| Formula | Space group | Theory | Remark | Result |
|---|---|---|---|---|
| ZnNi2Ga | P4/mmm | HSE06 | doubtful: it relaxed to a cell whose proportions differ from the given one's by over 8% | softest optical mode frequency at q = 0 (negative if unstable) 149.9 1/cm |
| NbSi5C4Ge2 | P3m1 | SevenNet-0 (machine-learned potential) | without LO-TO splitting | maximum zone-center phonon frequency (no LO-TO splitting) 772 1/cm |